Computed values

Within DFT (r2SCAN), the tungsten molybdenum nitride WMoN<sub>2</sub> [Pmm2] (-1% [100] uniaxial strain) is found to have a volume of 10 Å^3/atom.